Computed values

Task: estimate the r2SCAN+rVV10 result for Pt(MeCp)Me3 adsorbed on bare W(110) (coverage 0.88 per nm², intact) (remark: this method missed its lab check; partly dissociated, with a bond stretched by over 18%; at best metastable, as a reacted form is lower in r2SCAN+rVV10).
Answer: adsorption energy, defined as E(adsorbate/surface) − E(surface) − E(free adsorbate) -4.65 eV

Task: estimate the RPBE-D3//r2SCAN+rVV10 result for HNMe2 adsorbed on α-cristobalite SiO2(101) with 4.9 Cl per nm² (intact molecule, surface coverage 0.61 nm^-2) (remark: not checked against measurements).
Answer: adsorption energy, defined as E(adsorbate/surface) − E(surface) − E(free adsorbate) -0.29 eV

Task: estimate the optB88-vdW//rev-vdW-DF2 result for HF on the Si-terminated (101̄2) surface of TaSi₂ precovered with 15.7 F/nm² (periodic surface cell of 1.53 square nanometres) (remark: the same calculation in rev-vdW-DF2 missed its lab check on clean surfaces; the surface itself rearranges; the layer rearranges into a lower form than its reference; the layer has a lower arrangement that the search missed; the search may have missed a lower arrangement of the layer; may include a further rebuilding of the surface).
Answer: energy of adsorption (negative = exothermic) -0.29 eV and ΔE_ads relative to the clean surface (positive = weaker adsorption) -0.05 eV

Task: estimate the RPBE//rev-vdW-DF2 result for SiH3N(CH3)2 adsorbed on Si-terminated Mo3Si(110) precovered with 17.7 Mo per nm² (1.35 nm² cell) (remark: the same calculation in rev-vdW-DF2 missed its lab check on clean surfaces; it may split as it lands).
Answer: energy of adsorption (negative = exothermic) -2.35 eV and ΔE_ads relative to the clean surface (positive = weaker adsorption) -1.25 eV

Q: What does optB88-vdW//rev-vdW-DF2 give for atomic Cl adsorbed on Si-terminated tetragonal MoSi2(112) precovered with 3.6 (Cp) per nm² (periodic surface cell of 1.65 square nanometres) (remark: the same calculation in rev-vdW-DF2 missed its lab check on clean surfaces; the search may have missed a lower arrangement of the layer)?
A: The energy of adsorption (negative = exothermic) is -3.45 eV.

Task: estimate the HSE06-D3//r2SCAN+rVV10 result for CO on the GaN(0001) surface with three Cl atoms per four top-layer Ga (intact molecule, surface coverage 0.95 nm^-2) (remark: not checked against measurements; distant slab atoms move, so it may depend on the cell's size; the slab has an unscreened polarization field).
Answer: adsorption energy, defined as E(adsorbate/surface) − E(surface) − E(free adsorbate) -0.22 eV

Q: What does r2SCAN+rVV10//rev-vdW-DF2 give for Al(C₂H₅)Cl₂ on the Al-terminated (100) surface of NiAl (remark: the same calculation in rev-vdW-DF2 missed its lab check)?
A: The energy of adsorption (negative = exothermic) is -2.79 eV and the formation energy relative to Al(s), CH₄(g), HCl(g) and H₂(g) is -3.45 eV.

Task: estimate the ωB97M-V//r2SCAN+rVV10 result for MeOH adsorbed on GaAs(100)-(2×2), ending in As-S pairs (coverage 0.78 per nm², intact) (remark: not checked against measurements).
Answer: adsorption energy, defined as E(adsorbate/surface) − E(surface) − E(free adsorbate) -0.58 eV

Q: What does r2SCAN+rVV10 give for ZrCp(NMe2)3 adsorbed on a free monolayer of WS2 (coverage 0.72 per nm², intact) (remark: not checked against measurements)?
A: The adsorption energy, defined as E(adsorbate/surface) − E(surface) − E(free adsorbate) is -0.75 eV.

Q: What does rev-vdW-DF2 give for I atom on Ru(0001) precovered with 3.1 N,N′-dimethylacetamidinate (Me-amd) groups per nm² (1.59 nm² cell, Me-amd: N,N'-dimethylacetamidinate) (remark: this method missed its lab check on clean surfaces)?
A: The energy of adsorption (negative = exothermic) is -3.20 eV.

Task: estimate the RPBE//rev-vdW-DF2 result for H₂(ads) on CHC-precovered Rh(111) with a CHC areal density of 4.0 × 10^14 cm⁻² (periodic surface cell of 1.01 square nanometres) (remark: the same calculation in rev-vdW-DF2 missed its lab check on clean surfaces; the surface itself rearranges; an adsorbed state may be short-lived).
Answer: energy of adsorption (negative = exothermic) -0.02 eV

Q: What does r2SCAN+rVV10//rev-vdW-DF2 give for Ru(CO)₅ adsorbed on the Al/Ru-terminated RuAl(110) surface (remark: the same calculation in rev-vdW-DF2 missed its lab check; a pose with a barely broken bond is lower; some starts fell apart, so it may be short-lived; the slab's lower magnetic state isn't used)?
A: The energy of adsorption (negative = exothermic) is -4.86 eV and the formation energy relative to Ru(s), CH₄(g), H₂O(g) and H₂(g) is 6.86 eV.